NbCuRhAl (P4mm) by DFT-PBEsol -> (ρλ)_avg over directions 9.778 10⁻¹⁶ Ω m², (ρλ)_ab 8.137 10⁻¹⁶ Ω m², bulk resistivity × MFP, c direction 16.38 10⁻¹⁶ Ω m², polycrystalline Poisson's ratio ν (Hill average) 0.290, polycrystalline longitudinal elastic wave velocity v_l 6.065 km/s, shear sound speed (polycrystalline) 3.299 km/s
TiHfN2 (R3m) by DFT-PBEsol -> (ρλ)_avg over directions 12.78 10⁻¹⁶ Ω m², (ρλ)_ab 12.91 10⁻¹⁶ Ω m², bulk resistivity × MFP, c direction 12.54 10⁻¹⁶ Ω m², polycrystalline Poisson's ratio ν (Hill average) 0.315, polycrystalline longitudinal elastic wave velocity v_l 6.309 km/s, shear sound speed (polycrystalline) 3.278 km/s
Ru3Cu (P-6m2) by DFT-PBEsol -> (ρλ)_avg over directions 6.338 10⁻¹⁶ Ω m², (ρλ)_ab 5.441 10⁻¹⁶ Ω m², bulk resistivity × MFP, c direction 9.460 10⁻¹⁶ Ω m², polycrystalline Poisson's ratio ν (Hill average) 0.291, polycrystalline longitudinal elastic wave velocity v_l 6.260 km/s, shear sound speed (polycrystalline) 3.397 km/s
AlAg (P63/mmc) by DFT-PBEsol -> (ρλ)_avg over directions 9.923 10⁻¹⁶ Ω m², (ρλ)_ab 9.424 10⁻¹⁶ Ω m², bulk resistivity × MFP, c direction 11.10 10⁻¹⁶ Ω m², polycrystalline Poisson's ratio ν (Hill average) 0.365, polycrystalline longitudinal elastic wave velocity v_l 4.600 km/s, shear sound speed (polycrystalline) 2.118 km/s
AlB2-type vanadium diboride (P6/mmm) by DFT-PBEsol -> (ρλ)_avg over directions 7.111 10⁻¹⁶ Ω m², (ρλ)_ab 7.597 10⁻¹⁶ Ω m², bulk resistivity × MFP, c direction 6.303 10⁻¹⁶ Ω m², polycrystalline Poisson's ratio ν (Hill average) 0.167, polycrystalline longitudinal elastic wave velocity v_l 11.07 km/s, shear sound speed (polycrystalline) 7.002 km/s
VTiC2 (P4/mmm) by DFT-PBEsol -> (ρλ)_avg over directions 9.377 10⁻¹⁶ Ω m², (ρλ)_ab 10.15 10⁻¹⁶ Ω m², bulk resistivity × MFP, c direction 8.133 10⁻¹⁶ Ω m², polycrystalline Poisson's ratio ν (Hill average) 0.206, polycrystalline longitudinal elastic wave velocity v_l 10.32 km/s, shear sound speed (polycrystalline) 6.278 km/s
NbVCN (P3m1) by DFT-PBEsol -> (ρλ)_avg over directions 9.585 10⁻¹⁶ Ω m², (ρλ)_ab 7.445 10⁻¹⁶ Ω m², bulk resistivity × MFP, c direction 22.55 10⁻¹⁶ Ω m², polycrystalline Poisson's ratio ν (Hill average) 0.262, polycrystalline longitudinal elastic wave velocity v_l 8.752 km/s, shear sound speed (polycrystalline) 4.972 km/s
CdAg2Au (P-3m1) by DFT-PBEsol -> (ρλ)_avg over directions 10.34 10⁻¹⁶ Ω m², (ρλ)_ab 10.25 10⁻¹⁶ Ω m², bulk resistivity × MFP, c direction 10.52 10⁻¹⁶ Ω m², polycrystalline Poisson's ratio ν (Hill average) 0.387, polycrystalline longitudinal elastic wave velocity v_l 3.535 km/s, shear sound speed (polycrystalline) 1.517 km/s
TaHfC2 (P4/mmm), 1/1 superlattice by DFT-r2SCAN -> (ρλ)_avg over directions 9.836 10⁻¹⁶ Ω m², (ρλ)_ab 10.22 10⁻¹⁶ Ω m², bulk resistivity × MFP, c direction 9.152 10⁻¹⁶ Ω m², polycrystalline Poisson's ratio ν (Hill average) 0.201, polycrystalline longitudinal elastic wave velocity v_l 6.538 km/s, shear sound speed (polycrystalline) 4.002 km/s
MoWCGe (P3m1) by DFT-PBEsol -> (ρλ)_avg over directions 15.05 10⁻¹⁶ Ω m², (ρλ)_ab 19.31 10⁻¹⁶ Ω m², bulk resistivity × MFP, c direction 10.44 10⁻¹⁶ Ω m², polycrystalline Poisson's ratio ν (Hill average) 0.253, polycrystalline longitudinal elastic wave velocity v_l 6.437 km/s, shear sound speed (polycrystalline) 3.701 km/s
Ru2NbTi (P4/mmm) by DFT-PBEsol -> (ρλ)_avg over directions 9.798 10⁻¹⁶ Ω m², (ρλ)_ab 9.016 10⁻¹⁶ Ω m², bulk resistivity × MFP, c direction 11.85 10⁻¹⁶ Ω m², polycrystalline Poisson's ratio ν (Hill average) 0.335, polycrystalline longitudinal elastic wave velocity v_l 6.160 km/s, shear sound speed (polycrystalline) 3.067 km/s
W2Ta (I4/mmm) by DFT-r2SCAN -> (ρλ)_avg over directions 10.11 10⁻¹⁶ Ω m², (ρλ)_ab 9.502 10⁻¹⁶ Ω m², bulk resistivity × MFP, c direction 11.60 10⁻¹⁶ Ω m², polycrystalline Poisson's ratio ν (Hill average) 0.305, polycrystalline longitudinal elastic wave velocity v_l 4.907 km/s, shear sound speed (polycrystalline) 2.600 km/s